DFT results

r2SCAN+rVV10 predicts that a free-standing (001) slab of monoclinic (P21/c) ZrO₂ with 7 cation layers (pristine surface) (remark: not checked against measurements) has an effective coordination number (ECN) in cation layer 1 from the surface, top and bottom averaged of 4.9, an effective coordination number (ECN) in cation layer 2 from the surface, top and bottom averaged of 6.3, an effective coordination number (ECN) in cation layer 3 from the surface, top and bottom averaged of 6.6 and an effective coordination number (ECN) in cation layer 4 from the surface, top and bottom averaged of 6.6.
r2SCAN+rVV10 predicts that a free-standing (111) slab of monoclinic (P21/c) Hf₀.₅Zr₀.₅O₂ with 6 cation layers (bare, with alternating planes of hafnium and zirconium) (remark: not checked against measurements) has an effective coordination number (ECN) in cation layer 1 from the surface, top and bottom averaged of 5.55, an effective coordination number (ECN) in cation layer 2 from the surface, top and bottom averaged of 6.7 and an effective coordination number (ECN) in cation layer 3 from the surface, top and bottom averaged of 6.7.
r2SCAN+rVV10 gives a freestanding (100)-oriented HfO₂ thin film 5 cation layers thick, cut from the ferroelectric orthorhombic Pca2_1 phase (polar axis ∥ c, adsorbate-free) (remark: not checked against measurements) an effective coordination number (ECN) in cation layer 1 from the surface, top and bottom averaged of 4.8, an effective coordination number (ECN) in cation layer 2 from the surface, top and bottom averaged of 6.1 and an effective coordination number (ECN) in cation layer 3 from the surface, top and bottom averaged of 6.4.